Calculated properties

formula	space group	system	method	remark	result
As2Se3	C2/m	W at the As position, on the 4i site with 6 Se neighbours at a mean 2.68 Å	r2SCAN+rVV10	-	shortest W–Se separation, defect charge +3 2.35 Å; W dopant offset from the lattice site at q = +3 0.02 Å; shortest W–Se separation, defect charge +1 2.53 Å; W dopant offset from the lattice site at q = +1 0.16 Å; shortest W–Se separation, defect charge 0 2.37 Å; W dopant offset from the lattice site at q = 0 0.23 Å
cristobalite-like GeSe2	I-42d	W at the Ge position	HSE06	-	shortest W–Se separation, defect charge +2 2.32 Å; W dopant offset from the lattice site at q = +2 0.02 Å; shortest W–Se separation, defect charge +1 2.35 Å; W dopant offset from the lattice site at q = +1 0.01 Å; shortest W–Se separation, defect charge 0 2.35 Å; W dopant offset from the lattice site at q = 0 0.01 Å
wurtzite CdSe	-	W in an interstitial position	HSE06	this charge state isn't settled	shortest W–Se separation, defect charge +3 2.70 Å; shortest W–Se separation, defect charge +2 2.68 Å